With PBEsol on HSE06 geometries, we obtain for P on Si's site next to a vacancy of N in beta-Si3N4 (P63/m) (charge -3, spin 1/2, on the N site with 3 Si at a mean 1.74 Å, about Cs symmetry) (remark: its atoms moved far from the named sites) a net spin on all the N atoms of 0.36 electrons, a net spin on all the P atoms of 0.49 electrons and a net spin on all the Si atoms of 0.15 electrons.